| crystal | case | theory | remark | ¹⁷O quadrupolar coupling constant C_Q [MHz] |
|---|---|---|---|---|
| amorphous phase of In-Ga-Zn-O with 5:1:3 cation stoichiometry | O atom (bonded to 2 In and 1 Zn; to 3 In and 1 Zn without the defect; 2.83 Å from the defect) at an O vacancy (charge 0; the missing O was bonded to 3 In and 1 Zn; nearest metals In at 1.7 Å, In at 1.9 Å, Zn at 2.2 Å, In at 2.7 Å and In at 3.5 Å) | LAK on r²SCAN geometries | such values missed their lab check; a learned potential made the glass | -2.56 |